First-principles data

- rhombohedral ErHCl (R$\bar{3}$m): rev-vdW-DF2 (remark: 4f moments left out) total magnetic moment per area of an isolated single layer 0 μB per nm²